DFT results

reactant complex of the gas-phase ligand exchange Ni(CH2CHCH2)Cp + Al(C2H5)3 → Ni(C2H5)Cp + Al(CH2CHCH2)(C2H5)2, spin-zero state by ωB97X-D3(BJ) → Al-C bond distance (bond that forms during the reaction) 3.39 angstrom, Al–C Mayer BO (bond made in the reaction) 0.00
the gas-phase ligand exchange MoH2(EtCp)2 + AlH3 → MoH3(EtCp) + AlH2(EtCp) by ωB97X-D3(BJ) → length of the newly formed Al–C bond in the second product 2.22 angstrom, Mayer bond order of the new Al-C bond in the second product 1.87, Hirshfeld atomic charge of Al in the second reaction product 0.39 e
reactant complex of the gas-phase protolysis Al(CH3CH(CH3)O)(CH3)2 + PH3 → Al(CH3CH(CH3)O)(CH3)(PH2) + CH4, spin-zero state by ωB97X-D3(BJ) → Al-C bond length (bond that breaks during the reaction) 1.96 angstrom, MBO of the Al–C bond that breaks in the reaction 1.08, H-P bond length (bond that breaks during the reaction) 1.41 angstrom, MBO of the H–P bond that breaks in the reaction 0.97, Al-P bond distance (bond that forms during the reaction) 2.58 angstrom, Al–P Mayer BO (bond made in the reaction) 0.39
pre-reaction adduct of AlH(CH3)2 and (CH3)3CNH2 on the gas-phase protolysis path yielding AlH((CH3)3CNH)(CH3) + CH4, spin-zero state by ωB97X-D3(BJ) → Al-C bond length (bond that breaks during the reaction) 1.98 angstrom, MBO of the Al–C bond that breaks in the reaction 1.02, H-N bond length (bond that breaks during the reaction) 1.02 angstrom, MBO of the H–N bond that breaks in the reaction 0.95, Al-N bond distance (bond that forms during the reaction) 2.07 angstrom, Al–N Mayer BO (bond made in the reaction) 0.49
the transition state of the gas-phase ligand exchange TaH3Cp2 + AlCl3 → TaH3CpCl + AlCpCl2, singlet path, step 1 of 2 by ωB97X-D3(BJ) → Al-C bond distance (bond that forms during the reaction) 2.04 angstrom, Al–C Mayer BO (bond made in the reaction) 0.68